Within DFT-HSE06, MgNiO3 (R-3) is found to have a computed minimum direct energy gap of 3.15 eV and a computed band gap in the presence of spin-orbit coupling of 3.12 eV.
rhombohedral Na$_{3}$Ag$_{3}$CdCl$_{8}$ (R-3m, rhombohedral) was studied in DFT-HSE06, where its computed minimum direct energy gap equals 4.15 eV and its computed band gap in the presence of spin-orbit coupling equals 4.11 eV.
In the lab, PbS (phase not stated) shows a band gap of 0.41 eV (bulk value). In the lab, PbS (rocksalt, Fm-3m) shows a smallest direct gap of 0.41 eV (300 K). orthorhombic PbS (Cmcm, orthorhombic) was studied in DFT-HSE06, where its computed minimum direct energy gap equals 1.68 eV, its computed band gap in the presence of spin-orbit coupling equals 1.29 eV and its computed minimum direct band gap with spin-orbit coupling equals 1.29 eV.
Within r2SCAN+rVV10, triclinic C$_{24}$H$_{18}$CuN$_{8}$O$_{2}$ (P-1, triclinic) is found to have a computed minimum direct energy gap of 1.36 eV.
Within DFT-HSE06, orthorhombic NbBr$_{2}$F$_{2}$ (Immm, orthorhombic) is found to have a computed minimum direct energy gap of 3.01 eV and a computed band gap in the presence of spin-orbit coupling of 2.85 eV.
tetragonal In$_{4}$GeSb$_{2}$Te (I-42m, tetragonal) was studied in GW (G₀W₀@HSE06), where its computed minimum direct energy gap equals 0.42 eV, its quasi-particle pole strength at the valence band top equals 0.75 and its quasiparticle weight at the conduction band minimum equals 0.76.
Within r2SCAN+rVV10, triclinic NH$_{4}$AmHP$_{3}$O$_{10}$ (P-1, triclinic) is found to have a computed minimum direct energy gap of 0.73 eV and a computed band gap in the presence of spin-orbit coupling of 0.41 eV.
Within DFT-HSE06, Mg2TaVO6 (P21/m) is found to have a computed minimum direct energy gap of 2.92 eV and a computed band gap in the presence of spin-orbit coupling of 2.88 eV.
Within DFT-HSE06, monoclinic MnScF$_{7}$ (P2$_{1}$, monoclinic) is found to have a computed minimum direct energy gap of 4.74 eV.
Within r2SCAN+rVV10, C13H14N4OS (P21) is found to have a computed minimum direct energy gap of 3.04 eV.
Within DFT-HSE06, monoclinic ordered RbBr$_{0.2}$Cl$_{0.8}$ (C2/m, monoclinic) is found to have a computed minimum direct energy gap of 5.86 eV and a computed band gap in the presence of spin-orbit coupling of 5.77 eV.
Within GW (G₀W₀@r2SCAN), ScAlSe3 (Ama2) is found to have a computed minimum direct energy gap of 3.10 eV, a quasi-particle pole strength at the valence band top of 0.77, a quasiparticle weight at the conduction band minimum of 0.74, a computed band gap in the presence of spin-orbit coupling of 3.04 eV and a computed minimum direct band gap with spin-orbit coupling of 3.04 eV.
Within DFT-HSE06, monoclinic C$_{12}$H$_{15}$FN$_{2}$O$_{4}$ (C2, monoclinic) is found to have a computed minimum direct energy gap of 4.42 eV and a computed band gap in the presence of spin-orbit coupling of 4.42 eV.
Within DFT-HSE06, monoclinic SrNi$_{2}$Te$_{3}$O$_{8}$Cl$_{2}$ (P2$_{1}$/c, monoclinic) is found to have a computed minimum direct energy gap of 4.30 eV and a computed band gap in the presence of spin-orbit coupling of 4.25 eV.
Within DFT-HSE06, monoclinic Na$_{3}$UGe$_{2}$Se$_{6}$ (C2/m, monoclinic) is found to have a computed minimum direct energy gap of 1.56 eV.
Within r2SCAN+rVV10, triclinic C$_{18}$H$_{16}$N$_{4}$O$_{2}$S (P1, triclinic) is found to have a computed minimum direct energy gap of 3.08 eV.
Within r2SCAN+rVV10, tetragonal ordered Rb$_{0.5}$K$_{0.5}$CaSb (P4mm, tetragonal) is found to have a computed minimum direct energy gap of 2.00 eV and a computed band gap in the presence of spin-orbit coupling of 1.87 eV.
Within DFT-HSE06, trigonal Rb$_{3}$LiCu$_{2}$F$_{9}$ (P-3m1, trigonal) is found to have a computed minimum direct energy gap of 1.08 eV.
Within DFT-HSE06, quadruple perovskite ErCu3Fe4O12 (remark: 4f levels left out) is found to have a computed minimum direct energy gap of 2.04 eV.
Within DFT-HSE06, monoclinic Na$_{3}$TbBi$_{2}$Se$_{6}$ (C2/m, monoclinic) (remark: 4f levels left out) is found to have a computed minimum direct energy gap of 2.67 eV.
monoclinic Tl$_{3}$SbBr$_{6}$ (P2$_{1}$/c, monoclinic) was studied in r2SCAN+rVV10, where its computed minimum direct energy gap equals 2.05 eV and its computed band gap in the presence of spin-orbit coupling equals 1.77 eV.
Within DFT-HSE06, monoclinic Li$_{2}$Co(CO$_{3}$)$_{2}$ (P2$_{1}$/c, monoclinic) is found to have a computed minimum direct energy gap of 4.89 eV.
Within DFT-HSE06, monoclinic Rb$_{3}$CeEr$_{2}$S$_{6}$ (C2/m, monoclinic) (remark: 4f levels left out) is found to have a computed minimum direct energy gap of 2.97 eV.
rhombohedral NaCd$_{4}$As$_{3}$ (R-3m, rhombohedral) was studied in DFT-HSE06, where its computed minimum direct energy gap equals 0.07 eV and its computed band gap in the presence of spin-orbit coupling equals 0.00 eV.